S at the asymmetric 104° grain boundary (2 -3 5)/(-1 0 -1) in MnP-type NiSi (lowest configuration found in the search, areal density 3.16 solute atoms/nm²) was studied in PBEsol + Landauer transport (remark: the same calculation in r2SCAN missed its lab check on pure metals' clean boundaries; the solute changed the boundary's structure; a lower structure may exist; may not be converged), where its ΔγGB (specific resistance change from the clean GB) equals 0.29 fΩ m², its ASR (area-specific resistance) equals 2.14 fΩ m², its ⟨R⟩ for electrons impinging from the (2 -3 5) grain equals 54.7 %, its ⟨R⟩ for electrons impinging from the (-1 0 -1) grain equals 58.2 % and its Landauer conductance per unit area equals 0.2642 ×10¹⁵ S/m².